With r2SCAN+rVV10, we obtain for the reaction BH3(g) → BH2* + H* (dissociative adsorption) at the two atoms of one dimer (bare Si and bare Si) on clean Si0.75Ge0.25(001)-(2×1) with ain-plane = a_Si (ε = −1.0%) (2.36 nm² cell) (remark: one random arrangement of the alloy) a difference in zero-point energy between the transition state and the adsorbed state of -0.05 eV, a zero-point vibrational energy (ZPVE) correction to the TS energy, relative to the separated reactants of 0.06 eV, a zero-point energy correction to the adsorption energy before reaction of 0.10 eV and a ZPE correction to the reaction energy, separated reactants → product of 0.07 eV. Calculations on cyclo[C(CH2CH3)(SiCl2)CHCHCHCH] adsorbed on Ni-terminated δ-Ni2Si(100) (axes b < a < c) with rev-vdW-DF2 yield a net adsorbate charge (Bader partitioning of the electron density) of -0.20 e, a ΔΦ upon adsorption (1 adsorbate per 1.57 nm²) of -0.36 eV and an upper end of the adsorbate's harmonic vibrational spectrum of 3105 1/cm. With DFT-HSE06, we obtain for a single nickel atom adsorbed on a suspended GaSe monolayer (remark: the defect holds the carrier little better than the perfect sheet does; the same atoms are lower as another defect; such values missed their lab check) a (-/2-) double acceptor level above the valence band of 3.51 eV, a (-/2-) double acceptor level below the conduction band of -0.66 eV and a vacuum-referenced (-1/-2) charge transition level of -2.80 eV. With r2SCAN on r2SCAN+rVV10 geometries, we obtain for a C atom (in C8H23HfN4; bonded to 3 H and N; one of 7 alike) of reacted Hf(NMe2)4 (split into C8H23HfN4 (on W) and H (on W)) on clean W(110) (coverage 0.88 per nm²) (remark: other products may be lower) a Q_Bader of C (ground state) of 0.29 e, an atoms-in-molecules (AIM) charge on C with the core vacancy present and its charge counted of -0.82 e, a core-hole-induced increase in the adsorbate's Bader electron count (overestimates CT) of 0.57 and a full span of initial-state C 1s XPS shifts within the set of like atoms (highest − lowest) of 0.40 eV. Calculations on AlH(CH3)2* + ScI3* → AlH(CH3)2I* + ScI2* on Al3Sc(111) (Al/Sc termination) with rev-vdW-DF2 (remark: the saddle is only one stage's, and another may be higher; DFT didn't follow the whole path) yield a length of the breaking Sc-I bond in the transition state of 4.06 Å, a TS Al···I distance (bond formation) of 2.66 Å, a TS imaginary mode frequency with a frozen slab (absolute value) of 22 1/cm, a net Bader charge of the adsorbate at the transition state of -0.68 e and a change in forward activation energy on including zero-point energy of 0.02 eV. Calculations on an O atom (in a molecule with no bond to the surface; bonded to H and C; donating an H bond to O) of intact adsorbed acetic acid on low-cristobalite SiO2 (101) facet carrying trimethylsilyloxy groups at 2.4/nm² and OH at 2.4/nm² (coverage 0.61 per nm²) with HSE06 ΔSCF on r2SCAN+rVV10 geometries (remark: its lab check passed, but had no case like this; one of several forms of this termination; at best metastable, as a reacted form is lower) yield a binding energy Eb of the oxygen 1s level with respect to the vacuum level of the surface without adsorbates (calibrated to one measured line) of 538.58 eV and an O 1s binding energy shift relative to the substrate peak of 1.36 eV. With r2SCAN+rVV10, we obtain for SOCl2 on an otherwise clean Rh(111) surface (coverage 1.01 per nm², intact) (remark: at best metastable, as a reacted form is lower in r2SCAN+rVV10) a deformation energy of the surface of 0.12 eV, a deformation energy of the adsorbate of 0.20 eV, an interaction term of the adsorption energy, with adsorbate and surface in their deformed geometries of -1.91 eV, a nonlocal dispersion contribution to the adsorption energy of -0.46 eV, a zero-point energy change upon adsorption (ΔZPE) of 0.00 eV and a highest normal-mode wavenumber of the adsorbate in the harmonic approximation of 1009 1/cm. Calculations on the gas-phase silylation Ni(CH2CHCH2)Cp + Si2H6 → Ni(SiH3)Cp + SiH3CH2CHCH2 with CCSD(T)//ωB97X-D3(BJ) (remark: not checked against measurements; a large T1 diagnostic) yield a reaction enthalpy ΔHr (298 K) of 134.6 kJ/mol. With HSE06 on r2SCAN geometries, we obtain for an O atom (neighbours Ga at 1.85 Å (which has 4 O), Zn at 1.89 Å (4 O), Zn at 1.93 Å (3 O); 3.22 Å from the defect) at an O vacancy holding one H (charge 0; as H on metal; the missing O was bonded to 1 Ga and 3 Zn; nearest metals Ga at 1.8 Å, Zn at 2.1 Å, Zn at 2.2 Å, Zn at 3.0 Å and Ga at 3.3 Å) in amorphous GaZnO_x (Ga/Zn = 1/2) (remark: not checked against measurements; a learned potential made the glass; this form is never the stable one in HSE06) a contact hyperfine parameter for O-17 of -58.4 MHz, a smallest-magnitude principal value of the ¹⁷O hyperfine tensor of -49.3 MHz, an intermediate-magnitude principal value of the ¹⁷O hyperfine tensor of -49.4 MHz and a principal ¹⁷O hyperfine coupling constant of largest magnitude of -76.5 MHz. Calculations on TaCl5 adsorbed on the clean Cu2O(111) surface (coverage 0.81 per nm², intact) with HSE06-D3//r2SCAN+rVV10 (remark: not checked against measurements; distant slab atoms move, so it may depend on the cell's size; the surface is metastable, as it has a lower form) yield a ΔE_ads (negative means binding) of -3.93 eV. With DFT-HSE06, we obtain for a Sr-on-Si substitution (SrSi) in α-Si3N4 (on the 6c site with 4 N neighbours at a mean 1.74 Å) (remark: a charge may not be stable; the host's gap may be too narrow) a (0/-) acceptor level above the valence band of 2.73 eV, a (0/-) acceptor level below the conduction band of 3.41 eV, a (-/2-) double acceptor level above the valence band of 2.76 eV and a (-/2-) double acceptor level below the conduction band of 3.38 eV. With HSE06 on r2SCAN geometries, we obtain for an In atom (neighbours O at 2.01, 2.09, 2.17, 2.20 and 2.22 Å; nearest metal Zn at 2.67 Å; 4.36 Å from the defect) at an O vacancy (charge +1; the missing O was bonded to 1 Ga and 3 Zn; nearest metals Ga at 1.7 Å, Zn at 1.7 Å, Zn at 2.2 Å, Zn at 2.6 Å and Zn at 2.9 Å) in amorphous indium gallium zinc oxide with an atomic ratio of In:Ga:Zn = 1:1:4 (remark: not checked against measurements; a learned potential made the glass; this method's Ga and In couplings were 30 to 70% too small in two measured radicals; the isotropic part lacks core polarization; this form is never the stable one in HSE06) an a_iso(¹¹⁵In) of 36.7 MHz, a principal hyperfine parameter Aii of ¹¹⁵In (smallest in magnitude) of 35.3 MHz, a middle eigenvalue of the In-115 hyperfine matrix (ordered by magnitude) of 35.5 MHz and a largest-magnitude principal value of the ¹¹⁵In hyperfine tensor of 39.2 MHz. With ωB97M-V//ωB97X-D3(BJ), we obtain for the gas-phase dissociative electron attachment e⁻ + SnH3(OSiMe3) → SnH3 + OSiMe3⁻ (remark: not checked against measurements) a thermodynamic energy threshold E_thr at 0 K of 1.13 eV. Calculations on a Ru-on-C substitution (RuC) in TaC in Fm-3m (rich limits set by the pure elements or spontaneous vacancies, ignoring other compounds) with PBEsol on r2SCAN geometries (remark: not checked against measurements) yield a dissolution energy of Ru from bulk Ru (Ta-rich) of 5.14 eV and a dissolution energy of Ru from bulk Ru (C-rich) of 5.57 eV. With DFT-r2SCAN, we obtain for the perfect 1/3⟨11-20⟩ basal screw dislocation in GaN in P63mc (Burgers vector 1/3⟨11-20⟩, line along ⟨11-20⟩, core structure: shuffle set, in the middle of a six-membered ring, dipole array with cores 16 Å apart) (remark: not checked against measurements) a shortest Ga-N bond length at the dislocation core of 1.90 Å and a d_max(Ga–N) at the core of 2.14 Å. With r2SCAN + Kubo-Greenwood on PBEsol geometries, we obtain for randomly distributed Zr_Al substitutional defects in Al3Zr in I4/mmm (D023 structure, 12.0 per 100 lattice sites, or 16% of the Al sites, atoms at rest, averaged over directions) (remark: not checked against measurements) a ρ0 of 166 micro-ohm cm and a concentration-normalised residual resistivity of the defects of 14 μΩ cm per % of sites. Calculations on the reaction Al(CH2CHCH2)(N(CH3)2)2* → Al(N(CH3)2)2* + CH2CHCH2* on Al/Co-terminated CoAl(110) with harmonic transition-state theory on r2SCAN+rVV10//rev-vdW-DF2 (remark: the same calculation in rev-vdW-DF2 missed its lab check on barriers; the program warned about an electronic state; the slab's lower magnetic state isn't used) yield a log10(kf/s⁻¹) at 200 °C of 11.9, a log10(kf/s⁻¹) at 300 °C of 12.3 and a log10(kf/s⁻¹) at 400 °C of 12.5. Calculations on the gas-phase reaction e + TaF3(OH) → TaF2(OH) + F⁺ + 2e with B2GP-PLYP-D3(BJ)//ωB97X-D3(BJ) (remark: not checked against measurements) yield a thermodynamic energy threshold E_thr at 0 K of 23.08 eV. With LAK on r2SCAN geometries, we obtain for a Ga atom (bonded to 4 O; 3.29 Å from the defect) at an O vacancy holding one H (charge -1; as H on metal; the missing O was bonded to 2 In and 2 Ga; nearest metals In at 1.5 Å, Zn at 1.7 Å, In at 2.3 Å, Ga at 2.8 Å and Ga at 3.7 Å) in amorphous indium gallium zinc oxide with an atomic ratio of In:Ga:Zn = 4:2:3 (remark: such values missed their lab check; a learned potential made the glass; metals trap two of the electrons, and in HSE06 such forms are almost never as stable as charge +1) a C_Q (e²qQ/h) of ⁷¹Ga of -5.7 MHz. Calculations on a freestanding (101) thin film (t = 1.78 nm) of MoSi2 in I4/mmm (18 atomic layers, both faces Si-terminated and cut 0.99 Å above the next Mo layer, 300 K, current along [010]) with RPBE on rescaled r2SCAN geometries (remark: not checked against measurements) yield a Sharvin conductance per width GSh/W at a Fermi-level offset of -0.2 eV of 10.2 G₀/nm, a Sharvin conductance per width GSh/W at a Fermi-level offset of -0.1 eV of 8.91 G₀/nm, a Sharvin conductance per width GSh/W at a Fermi-level offset of +0.1 eV of 7.51 G₀/nm and a Sharvin conductance per width GSh/W at a Fermi-level offset of +0.2 eV of 6.42 G₀/nm. Calculations on an ordered alloy with gallium at a site fraction x = 1/6 on the aluminum sublattice of AlN in P63mc (wurtzite structure, neutral Al5GaN6 cell of symmetry P31m, in tension along [0001], other stresses relaxed) with DFT-PBEsol yield a true tensile stress at 15% strain of 39.5 GPa and a true tensile stress at 16.2% strain of 39.2 GPa. With DFT-r2SCAN, we obtain for the Σ5 (210)[001] symmetric tilt coincidence-site-lattice boundary in CsCl-type RuAl with Si occupying the Ru site (most stable site, one solute atom per 1.19 nm²) a shortest Si-Ru distance from the solute of 2.36 Å, a shortest Si-Al distance from the solute of 2.58 Å, a Bader charge on the Si solute atom of 0.33 e and a Voronoi volume of the Si solute of 13.8 Å^3. Calculations on the gas-phase reaction WF → W + F with PBE0-D3(BJ) yield an initial-state W-F bond length for the ligand that is lost of 1.885 Å, a Σ(Wiberg-Mayer bond orders) to the leaving ligand of 0.82, a compliance-based force constant of the bond that breaks of 422 N/m, a Bader fragment charge of the leaving ligand before dissociation of -0.69 e and a ΔE_elec for dissociation into unrelaxed fragments of 501 kJ/mol. Calculations on interstitial Ca in diamond cubic Si in Fd-3m (net spin 0 μB at charge +2 and 1 μB at charge +1) with DFT-r2SCAN (remark: depends on the cell's size; such values missed their lab check) yield an E(q = +2, Req of q = +1) − E(q = +2, Req of q = +2) of 0.02 eV, a Huang–Rhys factor in charge state +2, starting from the geometry of charge state +1 of 0.53, an effective phonon frequency ħΩ for charge state +2 in the +2/+1 configuration coordinate diagram of 31 meV, an E(q = +1, Req of q = +2) − E(q = +1, Req of q = +1) of 0.01 eV, a Huang–Rhys factor in charge state +1, starting from the geometry of charge state +2 of 0.33 and an effective phonon frequency ħΩ for charge state +1 in the +2/+1 configuration coordinate diagram of 29 meV.